Calculated properties

formula, space group, functional, heat of formation [eV atom⁻¹], measured
SiPN3, P21, r²SCAN+rVV10, -0.9, -
AlB2-type niobium diboride, -, r²SCAN, -0.8, formation enthalpy -59 kcal/mol (298 K)
AgIn5Se4S4, P-42m, r²SCAN+rVV10, -0.6, -
HfCuGe, I4/mmm, r²SCAN, -0.6, -
Nd2Ni12P7, P-6, r²SCAN, -0.8, -
Y2ScGa3O9, P6_3cm, HSE06, -2.8, -
YGe2, Cmmm, r²SCAN, -0.6, -
Mg3ZrCu8, P3m1, r²SCAN, -0.1, -
Ti2Mo, I4/mmm, OFR2, 0.0, -
Li2Mn3F8, P-1, r²SCAN+U, -3.0, -
GaS (gallium monosulfide), Pnnm, r²SCAN, -0.7, GaS (P63/mmc): formation enthalpy -194.1 kJ/mol (298 K)
alpha2-Ti3Ga, -, r²SCAN, -0.3, -
LaNbSi, P4/nmm, r²SCAN, -0.6, -
PdHg, P213, r²SCAN, -0.1, PdHg (P4/mmm): formation enthalpy -11.3 kcal/mol
Ca2LaAu3, Cmmm, r²SCAN, -0.8, -
Zr4CuAl, P4/mmm, r²SCAN, -0.2, -